We ran hybrid DFT (HSE06) on an O atom (bonded to 3 Al at 1.83 to 1.93 Å; 4.7 Å from the defect's centre; 4.0 Å into the amorphous Al2O3 from the interface) at an O vacancy (charge +2; 0.4 Å into the amorphous Al2O3 from the interface) in a stack of amorphous Al<sub>2</sub>O<sub>3</sub> film on amorphous In<sub>3</sub>GaZn<sub>2</sub>O<sub>8</sub> (remark: one small model of the interface; includes a wider rearrangement of the stack) and found that its ground-state IAO charge of O is -0.87 e.
We ran hybrid DFT (HSE06) on an O atom (bonded to 1 Zn at 1.99 Å and 3 In at 2.15 to 2.22 Å; 3.2 Å from the defect's centre; 3.0 Å into the amorphous InGaZnO4 from the interface) at an O vacancy with added N (charge +1; 0.1 Å into the amorphous InGaZnO4 from the interface) in a stack of amorphous Al<sub>2</sub>O<sub>3</sub> film on amorphous InGaZnO<sub>4</sub> (remark: one small model of the interface; includes a wider rearrangement of the stack) and found that its ground-state IAO charge of O is -0.94 e.